Simulation summary

Ga5Al2PAs6 (space group R3m, No. 160) was studied in GFN1-xTB (tight binding) (remark: without LO-TO splitting), where its highest phonon wavenumber at q = 0 (without LO–TO splitting) equals 355 1/cm.

HfZrSe2Te2 (space group P2/m, No. 10) was studied in MACE-MPA-0 (machine-learned potential) (remark: doubtful: it relaxed to a cell whose proportions differ from the given one's by over 8%; without LO-TO splitting), where its highest phonon wavenumber at q = 0 (without LO–TO splitting) equals 202 1/cm.

CdI2-type magnesium iodide (-1.6% biaxial strain parallel to (0001)) was studied in optB88-vdW (remark: without LO-TO splitting), where its highest phonon wavenumber at q = 0 (without LO–TO splitting) equals 271 1/cm.

Pt2Al3 (space group P-3m1) was studied in DFT-PBEsol (remark: without LO-TO splitting), where its highest phonon wavenumber at q = 0 (without LO–TO splitting) equals 357 1/cm.